Computed values

According to vdW-DF3-opt1, CdPbS$_{3}$Sn (P3m1) has an elastic stiffness coefficient c$_{13}$ of 51.73 GPa, an elastic stiffness coefficient c$_{33}$ of 92.03 GPa, an elastic stiffness coefficient c$_{44}$ of 32.07 GPa, a ν$_{H}$ of 0.325, a longitudinal sound velocity v$_{l}$ (polycrystalline) of 3.998 km s⁻¹ and an isotropic aggregate V$_{S}$ of 2.034 km s⁻¹.